DFT results

Fe<sub>2</sub>Li<sub>4</sub>O<sub>5</sub> (space group Cmmm) was studied in r²SCAN+U, where its spacing between the uppermost valence band and the next one of like spin equals 0.18 eV.
Within r²SCAN, ClF<sub>6</sub>K<sub>2</sub> (space group C2/m) is found to have a spacing between the uppermost valence band and the next one of like spin of 0.15 eV.
AlGdH<sub>6</sub> (space group R-3m) was studied in r²SCAN, where its spacing between the uppermost valence band and the next one of like spin equals 0.00 eV.
Br<sub>6</sub>HgU (space group P-1) was studied in r²SCAN+U, where its spacing between the uppermost valence band and the next one of like spin equals 0.00 eV.
O<sub>5</sub>SeV (space group C2/c) was studied in r²SCAN, where its spacing between the uppermost valence band and the next one of like spin equals 0.00 eV.
Within r²SCAN+U+rVV10, FeWO4Cl (space group P4/nmm) is found to have a spacing between the uppermost valence band and the next one of like spin of 0.00 eV.
CuF<sub>6</sub>Na<sub>2</sub> (space group P2<sub>1</sub>/c) was studied in r²SCAN, where its spacing between the uppermost valence band and the next one of like spin equals 0.67 eV.
Sr2CoMoO6 (space group No. 12) was studied in r²SCAN+U, where its spacing between the uppermost valence band and the next one of like spin equals 0.05 eV.
BiCl<sub>8</sub>Co<sub>2</sub>Tl (space group R-3) was studied in r²SCAN+U+rVV10, where its spacing between the uppermost valence band and the next one of like spin equals 0.04 eV.
CaCuO2 (space group Cmcm) was studied in r²SCAN, where its spacing between the uppermost valence band and the next one of like spin equals 0.19 eV.
CeCmCl<sub>5</sub> (space group P2<sub>1</sub>/m) was studied in r²SCAN+U, where its spacing between the uppermost valence band and the next one of like spin equals 0.94 eV.
Cl<sub>9</sub>HgK<sub>3</sub>Mn<sub>2</sub> (space group P-3m1) was studied in r²SCAN+U+rVV10, where its spacing between the uppermost valence band and the next one of like spin equals 0.00 eV.
aubertite (CuAl(SO<sub>4</sub>)<sub>2</sub>Cl·14H<sub>2</sub>O) was studied in r²SCAN+rVV10, where its spacing between the uppermost valence band and the next one of like spin equals 0.75 eV and its absolute energy difference between the majority- and minority-spin VBMs equals 0.65 eV.
Within r²SCAN+U, FO<sub>2</sub>W (space group C2/c) is found to have a spacing between the uppermost valence band and the next one of like spin of 0.00 eV.
Within r²SCAN, Sr2CuUS5 (space group Cmc21) is found to have a spacing between the uppermost valence band and the next one of like spin of 0.12 eV.
Within r²SCAN+rVV10, H<sub>6</sub>O<sub>6</sub>P<sub>3</sub>Yb (space group C2/m) is found to have a spacing between the uppermost valence band and the next one of like spin of 0.01 eV and an absolute energy difference between the majority- and minority-spin VBMs of 0.34 eV.
CoRhIO6 (space group P-31c) was studied in r²SCAN, where its spacing between the uppermost valence band and the next one of like spin equals 0.01 eV.
Within r²SCAN+U, potassium chromium trifluoride (KCrF<sub>3</sub>) (space group P4/mmm) is found to have a spacing between the uppermost valence band and the next one of like spin of 1.25 eV.
CoVO3 (space group P-1) was studied in r²SCAN+U, where its spacing between the uppermost valence band and the next one of like spin equals 0.10 eV.
Cl<sub>8</sub>InPuTl<sub>2</sub> (space group P2/m) was studied in r²SCAN+rVV10, where its spacing between the uppermost valence band and the next one of like spin equals 0.07 eV and its absolute energy difference between the majority- and minority-spin VBMs equals 1.31 eV.
n = 3 Ruddlesden-Popper Ca<sub>4</sub>Mn<sub>3</sub>O<sub>10</sub> was studied in r²SCAN+U, where its spacing between the uppermost valence band and the next one of like spin equals 0.00 eV.
Within r²SCAN, Gd<sub>2</sub>HfO<sub>5</sub> (space group C2/c) is found to have a spacing between the uppermost valence band and the next one of like spin of 0.05 eV.
Within r²SCAN+U, Co<sub>2</sub>F<sub>8</sub>InNa (space group Cmmm) is found to have a spacing between the uppermost valence band and the next one of like spin of 0.06 eV.
Au<sub>2</sub>K<sub>2</sub>Te<sub>4</sub>U (space group C2/m) was studied in r²SCAN+rVV10, where its spacing between the uppermost valence band and the next one of like spin equals 0.06 eV.
CoO<sub>6</sub>PdPt<sub>2</sub> (space group Cmmm) was studied in r²SCAN+U, where its spacing between the uppermost valence band and the next one of like spin equals 0.47 eV.
Within r²SCAN+U, Ni<sub>4</sub>O<sub>8</sub>Ra (space group R-3m) is found to have a spacing between the uppermost valence band and the next one of like spin of 0.09 eV.
iron thioaluminate (FeAl<sub>2</sub>S<sub>4</sub>) (space group I-42m) was studied in r²SCAN, where its spacing between the uppermost valence band and the next one of like spin equals 0.97 eV.
Am<sub>2</sub>BaO<sub>6</sub>Sr (space group P2<sub>1</sub>/m) was studied in r²SCAN, where its spacing between the uppermost valence band and the next one of like spin equals 0.02 eV.
Within r²SCAN+rVV10, MnSe<sub>4</sub>SiTl<sub>2</sub> (space group I-42m) is found to have a spacing between the uppermost valence band and the next one of like spin of 0.01 eV.
Within r²SCAN+rVV10, I<sub>6</sub>Pu<sub>2</sub>Tl (space group P-31m) is found to have a spacing between the uppermost valence band and the next one of like spin of 0.40 eV and an absolute energy difference between the majority- and minority-spin VBMs of 2.01 eV.
BaLaNiTe<sub>3</sub> (space group Cmcm) was studied in r²SCAN+rVV10, where its spacing between the uppermost valence band and the next one of like spin equals 0.00 eV.
Within r²SCAN+rVV10, RbUS4 (space group C2/c) is found to have a spacing between the uppermost valence band and the next one of like spin of 0.00 eV.